DFT results

[r²SCAN] C [Fd-3m], Mg on C's site next to interstitial H, charge -1, Cs symmetry, local vibrational mode: the 4th highest of 4, mostly of atoms other than the defect's H and Mg (remark: may depend on the cell's size and k-points): greater of the fractional contributions to the mode kinetic energy from the 2 C neighbours 2.00 Å away from the Mg of the defect = 0.13, fraction of the mode's kinetic energy on a C atom 2.00 Å from the defect's Mg atom (smaller fraction of 2 such atoms) = 0.12, modal KE fraction (nearby C, higher value of 2) = 0.10, fraction of the mode's kinetic energy on a nearby C atom (smaller contribution of 2 such atoms) = 0.10, fraction of the mode's kinetic energy on a C atom 2.03 Å from the defect's Mg atom = 0.06, greater of the fractional contributions to the mode kinetic energy from the 2 C neighbours 1.78 Å away from the Mg of the defect = 0.03
[r²SCAN] rhombohedral AlLaO3, complex of a F substitutional on O and a H interstitial, charge 0, C1 symmetry, local vibrational mode: the highest of 3: proportion of the vibrational mode's kinetic energy localised on the hydrogen of the defect = 0.98, vibration angle of the defect's H atom with respect to the c-axis = 63 deg
[r²SCAN] rutile SnO2 [P42/mnm], N on O's site next to N on O's site, charge -1, Cs but nearly C2h symmetry, local vibrational mode: the 2nd highest of 2, mainly a stretch of Sn-N (remark: may lie within the host's longitudinal optical band): fraction of the mode's kinetic energy on the defect N atom that is farther from its nearest Sn = 0.67, fraction of the mode's kinetic energy on a nearby O atom = 0.14, angle between the c axis and the displacement of the defect N atom farther from its nearest Sn = 90 deg
[r²SCAN] HfO2 [#29], complex of a Ta substitutional on Hf and a H interstitial, charge -2, C1 symmetry, local vibrational mode: the 2nd highest of 3: proportion of the vibrational mode's kinetic energy localised on the hydrogen of the defect = 0.96, squared amplitude of the normalised mass-weighted eigenvector on one O atom at a distance of 2.13 Å from the defect H = 0.02
[r²SCAN] 4H-SiC [#186], complex of a C-on-Si antisite and a Mg substitutional on Si, 4H polytype, charge +1, Cs symmetry, local vibrational mode: the 4th highest of 4, mostly of atoms other than the defect's C, in a phonon gap (remark: the ground state's spin is unsure): proportion of the vibrational mode's kinetic energy localised on the carbon of the defect = 0.03
[r²SCAN] zinc-blende GaP [F-43m], Si on Ga's site next to interstitial H, charge 0, C3v symmetry, local vibrational mode: the 3rd highest of 4, 2-fold degenerate: proportion of the vibrational mode's kinetic energy localised on the silicon of the defect = 0.56, largest single-atom fractional contribution to the mode kinetic energy among the 3 P neighbors 2.29 Å away from the Si of the defect = 0.14, fraction of the mode's kinetic energy on a P atom 2.29 Å from the defect's Si atom (2nd largest fraction among 3 such atoms) = 0.13, fraction of the mode's kinetic energy on a P atom 2.29 Å from the defect's Si atom (3rd largest fraction among 3 such atoms) = 0.13